crystal	space group	system	theory	result	experiment
Ba2SrI6	P-62m	uniaxially strained by -0.8% along [11-20]	vdW-DF-cx	cell volume per atom 39.0 Å3/atom	-
Hf2N2Se	P-3m1	-	vdW-DF3-opt1	formation energy per atom -1.87 eV/atom	-
Co4PdPt	Cm	in the unit cell of Co4PdNi	r2SCAN	net spin moment 1.33 μ_B/atom	-
cadmium(II) selenide	P42/mnm	-	PBE0	computed direct band gap 2.127 eV	CdSe (hexagonal, P63mc): band gap = 1.7 eV